DFT results

| Formula | System | Method | Remark | Difference of the As 3d binding energy from that of gaseous AsH3 (the solid's counted from the valence band maximum of Si, and the gas's from the vacuum level) [eV] |
|---|---|---|---|---|
| Si(001)/SiO2/HfO2 stack | added As atom (bonded to 1 O at 1.83 Å and 2 Si at 2.38 to 2.39 Å; 0.5 Å into the Si from the Si/SiO2 interface at the channel's upper face) at a Si dangling bond (backed by two Si and one O) with As in place of the Si (charge 0; 0.5 Å into the Si from the Si/SiO2 interface at the channel's upper face) in a stack | r²SCAN ΔSCF on HSE06 geometries | atoms' shifts narrowly missed their lab check; one small model of the interface | -7.19 |